Simulation summary

Mg2SnSiAs4 in I-42m
functional: PET-MAD-S 1.6 (machine-learned potential)
formation energy: -0.37 eV/atom

La6GeAs2 in Amm2
functional: LDA
remark: doubtful: it includes the strain energy of another functional's geometry
formation energy: -0.87 eV/atom